DFT results

Task: estimate the r2SCAN+rVV10 result for C$_{10}$H$_{28}$N$_{32}$O$_{8}$ (space group P$\bar{1}$).
Answer: carbon 2p occupation number per atom 2.0, centroid of the occupied C 2p PDOS (E$_{VBM}$ = 0) -6.76 eV, hydrogen 1s occupation number per atom 0.4, centroid of the occupied H 1s PDOS (E$_{VBM}$ = 0) -8.13 eV, oxygen 2p occupation number per atom 4.7 and centroid of the occupied O 2p PDOS (E$_{VBM}$ = 0) -4.25 eV

Q: What does r²SCAN give for CaIrSb (space group Pnma)?
A: The iridium 5d occupation number per atom is 8.5, the centroid of the occupied Ir 5d PDOS (E$_{F}$ = 0) is -2.35 eV, the antimony 5s occupation number per atom is 1.6, the centroid of the occupied Sb 5s PDOS (E$_{F}$ = 0) is -10.17 eV, the antimony 5p occupation number per atom is 3.8 and the centroid of the occupied Sb 5p PDOS (E$_{F}$ = 0) is -3.75 eV.

Q: What does r²SCAN give for SrPtZn2Al (space group Imm2)?
A: The platinum 5d occupation number per atom is 9.3, the centroid of the occupied Pt 5d PDOS (E$_{F}$ = 0) is -3.47 eV, the zinc 3d occupation number per atom is 10, the centroid of the occupied Zn 3d PDOS (E$_{F}$ = 0) is -7.44 eV, the aluminum 3p occupation number per atom is 2.8 and the centroid of the occupied Al 3p PDOS (E$_{F}$ = 0) is -2.94 eV.

Task: estimate the r²SCAN result for Ti2NiPtSn2 (space group Pm).
Answer: titanium 3d occupation number per atom 2.8, centroid of the occupied Ti 3d PDOS (E$_{VBM}$ = 0) -1.71 eV, nickel 3d occupation number per atom 8.8, centroid of the occupied Ni 3d PDOS (E$_{VBM}$ = 0) -2.29 eV, platinum 5d occupation number per atom 8.9 and centroid of the occupied Pt 5d PDOS (E$_{VBM}$ = 0) -4.10 eV

Q: What does r2SCAN+U give for CrZnMg$_{14}$O$_{16}$ (space group Pmmm)?
A: The zinc 3d occupation number per atom is 9.9, the centroid of the occupied Zn 3d PDOS (E$_{VBM}$ = 0) is -8.02 eV, the chromium 3d occupation number per atom is 4.5, the centroid of the occupied Cr 3d PDOS (E$_{VBM}$ = 0) is -2.94 eV, the oxygen 2p occupation number per atom is 5.5 and the centroid of the occupied O 2p PDOS (E$_{VBM}$ = 0) is -5.95 eV.

Q: What does r²SCAN give for SnGa$_{2}$Ag$_{8}$ (space group Imm2)?
A: The tin 5s occupation number per atom is 1.6, the centroid of the occupied Sn 5s PDOS (E$_{F}$ = 0) is -7.52 eV, the tin 5p occupation number per atom is 3.2 and the centroid of the occupied Sn 5p PDOS (E$_{F}$ = 0) is -3.09 eV.

Q: What does r²SCAN give for Ga$_{5}$Ti$_{2}$Zr (space group I4/mmm)?
A: The gallium 4p occupation number per atom is 2.2 and the centroid of the occupied Ga 4p PDOS (E$_{F}$ = 0) is -3.63 eV.

Task: estimate the r2SCAN+rVV10 result for C$_{13}$H$_{10}$BrNO$_{2}$ (space group P$\bar{1}$).
Answer: nitrogen 2p occupation number per atom 3.7, centroid of the occupied N 2p PDOS (E$_{VBM}$ = 0) -6.27 eV, bromine 4p occupation number per atom 5.0 and centroid of the occupied Br 4p PDOS (E$_{VBM}$ = 0) -3.13 eV

Task: estimate the r²SCAN result for IrFeZr (space group Imma).
Answer: zirconium 4d occupation number per atom 3.1, centroid of the occupied Zr 4d PDOS (E$_{F}$ = 0) -2.59 eV, iron 3d occupation number per atom 6.6, centroid of the occupied Fe 3d PDOS (E$_{F}$ = 0) -3.00 eV, iridium 5d occupation number per atom 8.0 and centroid of the occupied Ir 5d PDOS (E$_{F}$ = 0) -3.49 eV

Task: estimate the r²SCAN result for Sc$_{6}$P$_{2}$N (space group P2$_{1}$/c).
Answer: scandium 3d occupation number per atom 1.8, centroid of the occupied Sc 3d PDOS (E$_{F}$ = 0) -1.82 eV, phosphorus 3p occupation number per atom 4.1, centroid of the occupied P 3p PDOS (E$_{F}$ = 0) -3.76 eV, nitrogen 2p occupation number per atom 4.2 and centroid of the occupied N 2p PDOS (E$_{F}$ = 0) -4.20 eV

Q: What does r2SCAN+rVV10 give for Li$_{2}$CsSb (space group Pmmn)?
A: The cesium 5p occupation number per atom is 6.0, the centroid of the occupied Cs 5p PDOS (E$_{VBM}$ = 0) is -9.73 eV, the antimony 5s occupation number per atom is 1.7, the centroid of the occupied Sb 5s PDOS (E$_{VBM}$ = 0) is -8.01 eV, the antimony 5p occupation number per atom is 4.9 and the centroid of the occupied Sb 5p PDOS (E$_{VBM}$ = 0) is -1.15 eV.

Task: estimate the r²SCAN result for Rh$_{4}$HfSi$_{2}$ (space group Pnma).
Answer: hafnium 5d occupation number per atom 2.8, centroid of the occupied Hf 5d PDOS (E$_{F}$ = 0) -3.35 eV, rhodium 4d occupation number per atom 8.4, centroid of the occupied Rh 4d PDOS (E$_{F}$ = 0) -3.29 eV, silicon 3p occupation number per atom 2.7 and centroid of the occupied Si 3p PDOS (E$_{F}$ = 0) -4.80 eV

Task: estimate the r²SCAN result for ScLaO$_{2}$S (space group P4mm).
Answer: lanthanum 5d occupation number per atom 1.3, centroid of the occupied La 5d PDOS (E$_{VBM}$ = 0) -2.59 eV, lanthanum 4f occupation number per atom 0.2, centroid of the occupied La 4f PDOS (E$_{VBM}$ = 0) -1.68 eV, scandium 3d occupation number per atom 1.3 and centroid of the occupied Sc 3d PDOS (E$_{VBM}$ = 0) -2.61 eV

Q: What does r²SCAN give for ZnCu$_{3}$Y$_{2}$ (space group Cm)?
A: The yttrium 4d occupation number per atom is 2.4, the centroid of the occupied Y 4d PDOS (E$_{F}$ = 0) is -2.18 eV, the copper 3d occupation number per atom is 9.7, the centroid of the occupied Cu 3d PDOS (E$_{F}$ = 0) is -3.21 eV, the zinc 3d occupation number per atom is 9.9 and the centroid of the occupied Zn 3d PDOS (E$_{F}$ = 0) is -7.38 eV.

Q: What does r²SCAN give for Ni$_{4}$Y$_{3}$Ge$_{4}$ (space group Immm)?
A: The germanium 4p occupation number per atom is 3.1 and the centroid of the occupied Ge 4p PDOS (E$_{F}$ = 0) is -2.98 eV.

Q: What does r2SCAN+rVV10 give for MoBiS (space group C2/m)?
A: The sulfur 3p occupation number per atom is 4.3 and the centroid of the occupied S 3p PDOS (E$_{F}$ = 0) is -4.47 eV.

Task: estimate the r²SCAN result for lutetium orthoniobate (space group C2/m).
Answer: oxygen 2p occupation number per atom 4.9 and centroid of the occupied O 2p PDOS (E$_{VBM}$ = 0) -2.00 eV

Q: What does r2SCAN+rVV10 give for InAs$_{2}$Se$_{6}$ (space group C2/c)?
A: The selenium 4p occupation number per atom is 4.3 and the centroid of the occupied Se 4p PDOS (E$_{F}$ = 0) is -2.85 eV.

Task: estimate the r²SCAN result for Ta2Ru5ZnB2 (space group P4/mbm).
Answer: tantalum 5d occupation number per atom 3.7, centroid of the occupied Ta 5d PDOS (E$_{F}$ = 0) -2.99 eV, ruthenium 4d occupation number per atom 7.3, centroid of the occupied Ru 4d PDOS (E$_{F}$ = 0) -2.87 eV, zinc 3d occupation number per atom 9.9 and centroid of the occupied Zn 3d PDOS (E$_{F}$ = 0) -7.01 eV

Task: estimate the r2SCAN+rVV10 result for C$_{14}$H$_{8}$N$_{2}$S$_{2}$ (space group P2$_{1}$/c).
Answer: carbon 2p occupation number per atom 2.8, centroid of the occupied C 2p PDOS (E$_{VBM}$ = 0) -5.07 eV, hydrogen 1s occupation number per atom 0.7, centroid of the occupied H 1s PDOS (E$_{VBM}$ = 0) -6.01 eV, nitrogen 2p occupation number per atom 3.5 and centroid of the occupied N 2p PDOS (E$_{VBM}$ = 0) -3.93 eV

Task: estimate the r²SCAN result for AlAgMg (space group Amm2).
Answer: silver 4d occupation number per atom 9.8, centroid of the occupied Ag 4d PDOS (E$_{F}$ = 0) -5.74 eV, aluminum 3p occupation number per atom 2.9 and centroid of the occupied Al 3p PDOS (E$_{F}$ = 0) -3.52 eV

Q: What does r²SCAN give for Tl$_{2}$GeTe$_{3}$O$_{12}$ (space group R$\bar{3}$m)?
A: The germanium 4p occupation number per atom is 1.0, the centroid of the occupied Ge 4p PDOS (E$_{VBM}$ = 0) is -5.05 eV, the tellurium 5s occupation number per atom is 0.7, the centroid of the occupied Te 5s PDOS (E$_{VBM}$ = 0) is -10.05 eV, the tellurium 5p occupation number per atom is 1.3 and the centroid of the occupied Te 5p PDOS (E$_{VBM}$ = 0) is -5.91 eV.

Q: What does r²SCAN give for In$_{2}$Pd$_{6}$H (space group Fm$\bar{3}$m)?
A: The palladium 4d occupation number per atom is 9.4, the centroid of the occupied Pd 4d PDOS (E$_{F}$ = 0) is -2.47 eV, the indium 5s occupation number per atom is 1.1, the centroid of the occupied In 5s PDOS (E$_{F}$ = 0) is -5.72 eV, the indium 5p occupation number per atom is 1.8 and the centroid of the occupied In 5p PDOS (E$_{F}$ = 0) is -3.57 eV.

Q: What does r²SCAN give for SnPt$_{6}$Nb (space group P4/mmm)?
A: The niobium 4d occupation number per atom is 4.0, the centroid of the occupied Nb 4d PDOS (E$_{F}$ = 0) is -4.37 eV, the platinum 5d occupation number per atom is 9.0, the centroid of the occupied Pt 5d PDOS (E$_{F}$ = 0) is -4.07 eV, the tin 5s occupation number per atom is 1.4 and the centroid of the occupied Sn 5s PDOS (E$_{F}$ = 0) is -8.76 eV.